First-principles data

Q: What does HSE give for a missing Ge atom neighboring a missing Ge atom (VGe–VGe) in zinc blende Si0.5Ge0.5 (an ordered alloy) (remark: v_Ge–v_Ge(0) can rearrange into a lower defect; v_Ge(0) can rearrange into a lower defect)?
A: The binding energy (positive if they attract) (Fermi level at the valence band's top) is 1.60 eV and the binding energy (positive if they attract) (between neutral defects) is 1.60 eV.

Task: estimate the r²SCAN result for the (110) surface of Ba4Zr3TiO12 (I4mm) (ending in half a plane of O over Ba2Zr2O2, from the bulk band edges).
Answer: ionization energy 6.27 eV

Q: What does r2SCAN with HSE06 band edges give for Ga on the Ge site (GaGe) in BaAl2Ge2O8 feldspar (site 8f at 0.14 0.07 0.89)?
A: The transition level above valence band (0/-1) is 2.29 eV and the transition level below conduction band (0/-1) is 3.64 eV.

Task: estimate the r²SCAN result for the (510) surface of Cu5Zn2Ga2 (C2/m) (ending in Ga over Cu5Zn2).
Answer: surface energy 1.19 J/m2